formula; space group; system; method; P surface-atom displacement along the outward normal, referenced to the slab center [Å]
Mg4P6ON12; I-43m; (100) face, a half-occupied layer of P termination above Mg2N4; DFT-r2SCAN; 0.18